{"formula": "PdCo2Ge2", "sg": "P4/mbm", "case": "(100) surface, 13.6 Å film", "xc": "CHGNet 0.3.0 (machine-learned potential)", "surface energy [J/m²]": 1.00}
{"formula": "WAl4", "sg": "P1", "case": "Pb substituting for W (11-fold site), 1 in 6", "xc": "SevenNet-0 (machine-learned potential)", "substitution energy [eV]": 2.35}
{"formula": "HgMnC₄N₄Se₄", "sg": "#82", "xc": "PBEsol", "largest spin moment on one atom [μB]": 3.852}
{"formula": "ReMoS₄", "sg": "#12", "case": "2D sheet, 2-layer slab", "xc": "GAM", "work function [eV]": 5.74}
{"formula": "SnInHf₄", "sg": "#124", "xc": "r²SCAN+SOC", "remark": "doubtful: it includes the strain energy of another functional's geometry", "energy of formation [eV per atom]": -0.22}
{"formula": "MgSc2Al9", "sg": "P4/mmm", "case": "neutral Sc vacancy, 48-atom cell, from the pure elements", "xc": "r²SCAN+D3(BJ)-ATM", "defect formation energy [eV]": 2.47}
{"formula": "(001) MnSc₃C₃ surface", "sg": "#63", "case": "9.3-Å-thick slab", "xc": "PBEsol", "calculated band gap [eV]": 0.00}
{"formula": "rock salt scandium monosulfide", "sg": "#225", "case": "Mg_Sc center, 1 out of 16", "xc": "r2SCAN", "lattice constant a [Å]": 5.212, "mean distance from the doped site to its 6 nearest neighbours [Å]": 2.566, "change in volume per atom [%]": 0.161}
{"formula": "Ag₂AuPt", "sg": "#25", "xc": "HSEsol", "density of states within about 0.4 eV of the Fermi level [states/eV per atom]": 0.267}
{"formula": "MnMoV₂", "sg": "#225", "case": "Zn_Mn center, 1 out of 8", "xc": "HSE06", "density of states within about 0.4 eV of the Fermi level [states/eV per atom]": 0.474}
{"formula": "(100) Mo₃Hf₂Si₄ surface", "sg": "#14", "case": "12.5-Å-thick slab", "xc": "PBEsol", "density of states within about 0.2 eV of the Fermi level [states/eV per atom]": 0.621}
{"formula": "Sc₆P₂Te₃S", "sg": "#2", "case": "Se_P center, 1 out of 6", "xc": "SG4", "substitution energy [eV]": -0.07}